Computed values

An O atom (neighbours Zn at 1.90 Å (which has 4 O), In at 2.07 Å (4 O), In at 2.08 Å (5 O); 2.93 Å from the defect) at interstitial H (charge -1; as H on metal; nearest metals In at 1.8 Å, Ga at 3.0 Å, Ga at 3.0 Å, In at 3.0 Å and Zn at 3.1 Å) in low-density amorphous structure of InGaZnO4 at 4.75 grams per cubic centimetre was studied in r2SCAN ΔSCF (remark: not checked against measurements; a learned potential made the glass; usually not the lowest form at this charge; without the cell's charged background, about 0.2 eV higher per unit of positive charge), where its O 1s XPS binding energy shift vs. the mean over O atoms in the defect-free film equals -0.59 eV.